DFT results

## 2×1-reconstructed clean Si(001), reaction SiH4(g) → SiH3* + H* (dissociative adsorption) at the two atoms of one dimer (bare Ge and bare Ge), 2.36 nm² supercell
r2SCAN+rVV10 results
Si-Ge bond length of the newly formed bond in the product: 2.37 angstrom
H-Ge bond length of the newly formed bond in the product: 1.54 angstrom

## Ge(001)-(2×1):Cl surface, apart from the reacting sites, reaction SiH2Cl2(g) → SiH2Cl* + Cl* (dissociative adsorption) at the two atoms of one dimer (bare Ge and bare Ge), 2.56 nm² supercell
r2SCAN+rVV10 results
Si-Ge bond length of the newly formed bond in the product: 2.40 angstrom
Cl-Ge bond length of the newly formed bond in the product: 2.16 angstrom